At the PET-MAD-S 1.6 (machine-learned potential) level, Al3In2P3Sb2 (space group Cm) shows a polycrystalline longitudinal sound velocity of 4.968 km/s, a transverse wave speed c<sub>T</sub> in a polycrystalline solid of 2.747 km/s and an elastic Debye temperature θ<sub>D</sub> of 307.9 K.
At the rev-vdW-DF2 level, a sheet of α-GeSe (2 layers) (remark: doubtful) shows a cleavage energy of 0.48 J m⁻².
At the PBE+D3 level, a sheet of Sr<sub>2</sub>SbPSe<sub>6</sub> (remark: doubtful) shows an electron affinity χ of 4.61 eV.
At the rev-vdW-DF2 level, the (100) surface plane of PbScY (space group No. 139) (9.0 Å film) shows a DOS near E<sub>F</sub> (about ±0.2 eV) of 1.510 states/eV per atom.
According to DFT (PBEsol), a neutral Nb-on-Al antisite (Nb<sub>Al</sub>) in AlNb<sub>3</sub>C<sub>2</sub> (space group No. 194) (48-atom cell) has a mean radial displacement of the defect's first coordination shell (positive outward) of 0.017 angstrom and a maximum atomic displacement in the host lattice of 0.066 angstrom.
According to DFT (PBE), GeSn<sub>2</sub>N<sub>4</sub> (space group No. 160) (remark: doubtful: the gap is so narrow that the bands may be crossed or inverted) has a computed bandgap energy of 0.05 eV.
According to DFT (PBE), Ga3Al2P2As3 (space group Imm2) (remark: doubtful) has an average ε<sub>∞</sub> of 11.00 and an orientationally averaged refractive index in the long-wavelength limit of 3.316.
At the DFT (PBEsol) level, WMoSi<sub>2</sub>O<sub>8</sub> (space group No. 71) shows a net magnetization of 0.02 μB/atom.
At the DFT-LDA level, the (010) surface plane of AlGaInP<sub>3</sub> (space group No. 8) (7.9 Å film) shows an ionization potential of 5.65 eV.
According to DFT (r2SCAN), the (10-10) surface plane of Os<sub>2</sub>Sc (space group No. 194) (8.9 Å film) has a mean NN distance of 2.609 angstrom, a slab thickness d between the centres of the outermost atoms of 7.522 angstrom and a minimum interatomic distance of 2.368 angstrom.
At the DFT (PBE) level, the (0001) surface plane of C40 WSi<sub>2</sub> (11.1 Å film) shows a surface energy per unit area of 1.91 J m⁻².
At the DFT (r2SCAN) level, VMo<sub>2</sub>WS<sub>6</sub>O<sub>2</sub> (space group No. 8) (remark: doubtful: it includes the strain energy of another functional's geometry) shows a ΔE<sub>f</sub> of -1.22 eV/atom.